When a chlorine interstitial (Cl_i) in 4H-carborundum (4H, q = +1, without phonon-carrier scattering, isotropic average) is calculated with HSE06 (partly with r2SCAN force constants) + T-matrix and Boltzmann transport (remark: the same calculation in r2SCAN missed its lab check on dopants that give free carriers; the defect's scattering is probably a little low), the 300 K lattice thermal conductivity at a defect density of 1E17 cm-3 is 470 W/m-K, the lattice thermal conductivity κ_L (300 K, 1e18 defects/cm³) is 457 W/m-K, the phononic thermal conductivity at 300 K with 1 × 10¹⁹ defects per cubic centimetre is 381 W/m-K, the lattice heat conductivity for 1 × 10²⁰ defects per cubic centimetre at 300 K is 221 W/m-K and the phonon thermal conductivity at 300 K and a defect density of 1 × 10²¹ cm⁻³ is 100 W/m-K. When a zirconium-on-indium substitution (Zr_In) in rhombohedral ZnInGaO4 (IGZO) [R3m, No. 160] (modeled as ordered, q = +1 defects at 1E20/cm³, no phonon scattering by electrons or holes) is calculated with HSE06 (partly with r2SCAN force constants) + T-matrix and Boltzmann transport (remark: the same calculation in r2SCAN missed its lab check on dopants that give free carriers; the defect's scattering is probably a little low; the change in the bonds probably reaches beyond the atoms calculated; the real, disordered material conducts heat much less well), the lattice contribution to the thermal conductivity in the c direction at 300 K is 16.3 W/m-K.